Computed values

crystal, symmetry, case, functional, electron affinity χ [eV]
barium hafnium oxide BaHfO₂, "R3m, rhombohedral", "(112̄0) slab, 7.4 Å slab", PBE, 2.2